Computed values

According to DFT-r2SCAN, TiSi on top of ZnTe(001) has an interfacial energy of 0.919 J/m². Experimentally, the interface of Ge with BaTiO3 has a conduction band offset of 0.1 eV (in size, approximate; epitaxial a-axis film on Ge with half-monolayer Sr template). According to r2SCAN+rVV10 with HSE06 band edges, a tetragonal BaTiO3(110)/Ge(110) junction, lattice match 2 has a valence-band edge of the film above that of the substrate of -3.43 eV and a conduction-band edge of the film above that of the substrate of -0.812 eV. At the r2SCAN+rVV10 level, Cu(111) on top of Zr3N4(100) (remark: this method failed a lab check: work of separation) shows a work of interfacial separation of 1.80 J/m². At the r2SCAN+rVV10 level, NaO(0001) on top of hexagonal MoTe2(0001) shows a work of interfacial separation of 0.229 J/m², a minimum distance across the interface d_min of 3.16 angstrom and an interfacial dipole shift of -0.533 eV. According to r2SCAN+rVV10 with HSE06 band edges, MoB2(10-11) on a CuInO2(01-12) substrate (remark: this method failed a lab check: a barrier's change between two metals on one substrate) has an electron barrier height of 0.371 eV and a hole barrier height of 1.32 eV. According to r2SCAN+rVV10, Ag3AsSe3(11-20) on top of CuInSe2(101) has a work of interfacial separation of 0.701 J/m², a minimum distance across the interface d_min of 2.62 angstrom and an interfacial dipole shift of -0.0995 eV. According to r2SCAN+rVV10, RhTe(10-10) on top of ScAlO3(100) has a minimum distance across the interface d_min of 2.84 angstrom and an interfacial dipole shift of -0.123 eV. At the r2SCAN+rVV10 level, SrTiO3(100) on top of ScNiSb(100) shows a work of interfacial separation of 1.65 J/m², a minimum distance across the interface d_min of 1.83 angstrom and an interfacial dipole shift of 0.0242 eV.